First-principles data

Bi2Ba2O5 [P2_1/c, no. 14] by r²SCAN+rVV10 → calculated band gap 2.18 eV
BaTa4O6 [P4/mmm] by DFT-HSE06 (remark: without scattering by electrons; metallic, and in good metals electrons carry most of the heat; the lattice part leaves out scattering by electrons, so may be too high) → lattice thermal conductivity along a at 300 K by the Boltzmann equation in HSE06 16.51 W/(m K), lattice thermal conductivity along b at 300 K by the Boltzmann equation in HSE06 16.51 W/(m K), lattice thermal conductivity along c at 300 K by the Boltzmann equation in HSE06 7.62 W/(m K), mean lattice thermal conductivity with one isotope of each element at 300 K by the Boltzmann equation in HSE06 13.63 W/(m K), lattice thermal conductivity in its best direction at 300 K by the Boltzmann equation in HSE06 16.51 W/(m K)